Computed values

Q: What does PBEsol give for RbLiZnF6 [P312] (lattice parameters set to RbLiHgF6 values) (remark: doubtful: two programs disagree under PBEsol)?
A: The N(E) within ~0.2 eV of EF is 1.564 states/eV per atom.

Task: estimate the LDA result for Rb2Cd2H4ClF [I4/mmm].
Answer: N(E) within ~0.2 eV of EF 0.078 states/eV per atom

Q: What does PBEsol give for Y2In2S [R-3m] (biaxial ε∥ = +1%, (0001) plane)?
A: The N(E) within ~0.2 eV of EF is 0.624 states/eV per atom, the energy relative to the unstrained structure is 1.380 meV/atom and the average in-plane stress (tensile positive) is 0.836 GPa.

Q: What does r2SCAN+D3(BJ) give for Ga4AlN2As3 [R3m] (+0.5% biaxial strain in the (0001) plane)?
A: The N(E) within ~0.2 eV of EF is 0.092 states/eV per atom.

Task: estimate the LAK result for HfTaV2Ge2 [P4mm].
Answer: N(E) within ~0.2 eV of EF 0.351 states/eV per atom

Task: estimate the r²SCAN result for Pb3SiGe4 [Amm2] (lattice parameters set to Sn3SiGe4 values).
Answer: N(E) within ~0.2 eV of EF 0.112 states/eV per atom

Task: estimate the HSE06 result for RbLiHgF6 [P312] (lattice parameters set to KLiHgF6 values).
Answer: N(E) within ~0.2 eV of EF 0.878 states/eV per atom

Q: What does rev-vdW-DF2 give for Ti2RuZn [P4/mmm] (+2% uniaxial strain along [001], other dimensions held)?
A: The N(E) within ~0.2 eV of EF is 0.482 states/eV per atom, the Fermi-surface average of vF is 3.054 10⁵ m/s, the energy relative to the unstrained structure is 3.214 meV/atom and the axial stress under uniaxial loading (tensile positive) is 3.529 GPa.

Task: estimate the PBEsol result for Nb3TiMo4 [P4/mmm].
Answer: N(E) within ~0.2 eV of EF 0.897 states/eV per atom, Hill-averaged shear modulus GH 66.66 GPa, Young's modulus E in the Hill approximation 181.6 GPa, elastic stiffness c11 360.1 GPa, elastic stiffness c12 148.2 GPa and elastic stiffness c13 151.1 GPa

Task: estimate the SG4 result for ScZrSi2Bi2 [P4mm].
Answer: N(E) within ~0.2 eV of EF 0.455 states/eV per atom

Task: estimate the HISS result for VTa [Cmmm].
Answer: N(E) within ~0.2 eV of EF 1.074 states/eV per atom and Fermi-surface average of vF 4.795 10⁵ m/s

Task: estimate the HSE06 result for cubic Ti3Sb.
Answer: N(E) within ~0.2 eV of EF 1.303 states/eV per atom

Task: estimate the TM result for SrRuP [P4/nmm] (-1.6% biaxial strain in the (001) plane).
Answer: N(E) within ~0.2 eV of EF 0.563 states/eV per atom and average in-plane stress (tensile positive) -2.816 GPa

Q: What does LDA (VWN) give for ZrSi2 [P6/mmm]?
A: The N(E) within ~0.2 eV of EF is 0.524 states/eV per atom and the Fermi-surface average of vF is 7.238 10⁵ m/s.

Task: estimate the PBEsol result for Rh3Zn [Pm-3m].
Answer: N(E) within ~0.2 eV of EF 1.157 states/eV per atom, Fermi-surface average of vF 3.273 10⁵ m/s, Drude plasma energy ħω_p averaged over directions 5.889 eV and ρ0λ averaged over transport directions 6.162 10⁻¹⁶ Ω m²

Q: What does LDA give for Ta3MoGa2C2 [P3m1]?
A: The N(E) within ~0.2 eV of EF is 0.424 states/eV per atom.